DFT results

Formula; Symmetry; Method; Result
Pd8B2Sb; #12; DFT-r2SCAN; "avg. Bader vol. (Pd) 15.3 Å^3; avg. Bader vol. (B) 7.5 Å^3; avg. Bader vol. (Sb) 17.0 Å^3"
KSr2OsO5; #71; DFT-r2SCAN; "avg. Bader vol. (K) 19.3 Å^3; avg. Bader vol. (Sr) 16.8 Å^3; avg. Bader vol. (Os) 10.7 Å^3; avg. Bader vol. (O) 14.6 Å^3"
ZnNi2F6; #136; r²SCAN+U; "avg. Bader vol. (Zn) 8.5 Å^3; avg. Bader vol. (Ni) 8.8 Å^3; avg. Bader vol. (F) 12.6 Å^3"
MnAuTe4; C2/m; r²SCAN+rVV10; "avg. Bader vol. (Mn) 13.0 Å^3; avg. Bader vol. (Au) 23.1 Å^3; avg. Bader vol. (Te) 31.0 Å^3"